Within r²SCAN+rVV10, triclinic AuPb$_{2}$I$_{7}$ (space group P-1, #2) is found to have a density ρ of 6.48 g/cc, an energy above the lowest-energy combination of other phases of -4 meV per atom and a cohesive energy per atom of 2.48 eV atom⁻¹. Pt2Zn3Al (space group Cmmm) was studied in DFT-r2SCAN, where its density ρ equals 9.73 g/cc, its cohesive energy per atom equals 3.80 eV atom⁻¹ and its DOS(E$_{F}$) equals 0.228 per eV per atom. orthorhombic AgCs$_{2}$I$_{3}$ (space group Cmc2$_{1}$, #36) was studied in DFT-PBE, where its density ρ equals 3.95 g/cc, its energy above the lowest-energy combination of other phases equals 28 meV per atom and its cohesive energy per atom equals 2.44 eV atom⁻¹. Rb2LiSn4 (space group P422) was studied in DFT-PBE, where its density ρ equals 3.83 g/cc, its energy above the lowest-energy combination of other phases equals 167 meV per atom, its cohesive energy per atom equals 2.40 eV atom⁻¹ and its DOS(E$_{F}$) equals 0.40 per eV per atom. tetragonal RuMnSrAs$_{2}$ (space group P4/nmm, #129) was studied in DFT-r2SCAN, where its density ρ equals 6.22 g/cc, its cohesive energy per atom equals 4.25 eV atom⁻¹ and its DOS(E$_{F}$) equals 0.292 per eV per atom. monoclinic BeMn$_{2}$Li$_{3}$P$_{3}$ (space group Cm, #8) was studied in DFT-r2SCAN, where its density ρ equals 2.72 g/cc, its energy above the lowest-energy combination of other phases equals 47 meV per atom and its cohesive energy per atom equals 3.48 eV atom⁻¹. Within DFT-PBE, TiNb3O6 (space group R-3) is found to have a density ρ of 5.29 g/cc, an energy above the lowest-energy combination of other phases of -68 meV per atom and a cohesive energy per atom of 7.05 eV atom⁻¹. Within r²SCAN+U, MnMgSi$_{2}$O$_{6}$ clinopyroxene (space group P2$_{1}$/c, #14) is found to have a density ρ of 3.56 g/cc and an energy above the lowest-energy combination of other phases of -9 meV per atom. Measurements on it find a density of 3.6 g/cm³ (kanoite, calculated from X-ray cell, natural Mn1.02Mg0.88Fe0.10). Within DFT-r2SCAN, cubic VRuSe (space group F-43m, #216) is found to have a density ρ of 7.80 g/cc, an energy above the lowest-energy combination of other phases of 491 meV per atom, a cohesive energy per atom of 4.71 eV atom⁻¹ and a DOS(E$_{F}$) of 0.59 per eV per atom. monoclinic Zn$_{3}$Cs$_{2}$TeS$_{3}$ (space group C2, #5) was studied in r²SCAN+rVV10, where its density ρ equals 4.58 g/cc, its energy above the lowest-energy combination of other phases equals 30 meV per atom and its cohesive energy per atom equals 3.12 eV atom⁻¹. Within r²SCAN+rVV10, Na2LaBiS4 (space group C2) is found to have a density ρ of 4.48 g/cc, an energy above the lowest-energy combination of other phases of 4 meV per atom and a cohesive energy per atom of 4.17 eV atom⁻¹. antiperovskite La3InN (space group Pm-3m) was studied in DFT-r2SCAN, where its density ρ equals 6.67 g/cc, its energy above the lowest-energy combination of other phases equals -80 meV per atom, its cohesive energy per atom equals 4.83 eV atom⁻¹ and its DOS(E$_{F}$) equals 0.44 per eV per atom. Experimentally, it has a density of 6.821 g/cm³ (cubic, calculated from X-ray lattice parameter). tetragonal GdCs$_{5}$O$_{4}$ (space group I-4, #82) was studied in DFT-PBE, where its density ρ equals 4.07 g/cc, its energy above the lowest-energy combination of other phases equals 27 meV per atom and its cohesive energy per atom equals 3.57 eV atom⁻¹. Within DFT-r2SCAN, orthorhombic InPt$_{2}$CaNa (space group Imm2, #44) is found to have a density ρ of 8.61 g/cc, a cohesive energy per atom of 4.09 eV atom⁻¹ and a DOS(E$_{F}$) of 0.38 per eV per atom. Within r²SCAN+rVV10, monoclinic AlScTlF$_{7}$ (space group Pm, #6) (no spin) is found to have a density ρ of 4.95 g/cc and a cohesive energy per atom of 5.32 eV atom⁻¹. Within DFT-PBE, tetragonal ThCl$_{4}$ (space group I4$_{1}$/amd, #141) is found to have a density ρ of 4.36 g/cc, an energy above the lowest-energy combination of other phases of 14 meV per atom and a cohesive energy per atom of 4.61 eV atom⁻¹. Experimentally, ThCl4 (I41/amd) has a density of 4.59 g/cm³ (tetragonal, 298 K) and a cohesive energy of 4.75 eV per atom (heats of formation).